Computed values

compound	symmetry	functional	result
MgTi4Co5	P4/mmm	r2SCAN	saturation magnetic polarisation Js 0.28 T; spin polarisation at the Fermi level 52 %
PuIn2TlCl6	P21/c	r²SCAN+U	saturation magnetic polarisation Js 0.18 T
NiZrGe2	P4/nmm	r2SCAN	saturation magnetic polarisation Js 0.11 T; spin polarisation at the Fermi level 13 %
AlGaPd2Co2Mn2	P-4m2	r2SCAN	saturation magnetic polarisation Js 1.13 T; spin polarisation at the Fermi level 46 %
CeRb3F6	Fm-3m	r²SCAN+U	saturation magnetic polarisation Js 0.049 T
Sc3Sb2	Pnma	r2SCAN	saturation magnetic polarisation Js 0.085 T; spin polarisation at the Fermi level 2 %
RuMnTi2	Fm-3m	r2SCAN	saturation magnetic polarisation Js 0.13 T; spin polarisation at the Fermi level -70 %
ZnPd12Fe3	P4/mmm	r2SCAN	saturation magnetic polarisation Js 0.69 T; spin polarisation at the Fermi level -50 %
RuNi3V4Zr4	Amm2	r2SCAN	saturation magnetic polarisation Js 0.20 T; spin polarisation at the Fermi level -6 %
Sn6Co4Hf	I-42m	r2SCAN	saturation magnetic polarisation Js 0.042 T; spin polarisation at the Fermi level -10 %
ZrULiS4	Imma	r2SCAN	saturation magnetic polarisation Js 0.21 T; spin polarisation at the Fermi level 70 %
EuSrH2Br2	P4mm	r2SCAN	saturation magnetic polarisation Js 0.64 T
Sn2LaBa3O9	P-3m1	r2SCAN	saturation magnetic polarisation Js 0.049 T; spin polarisation at the Fermi level -95 %
PdCo5	C2/m	r2SCAN	saturation magnetic polarisation Js 1.62 T; spin polarisation at the Fermi level -67 %
K3CeCu2Cl9	C2/m	r²SCAN+rVV10	saturation magnetic polarisation Js 0.046 T; spin polarisation at the Fermi level 36 %
In2Ti3Sc3	Pm	r2SCAN	saturation magnetic polarisation Js 0.48 T; spin polarisation at the Fermi level 70 %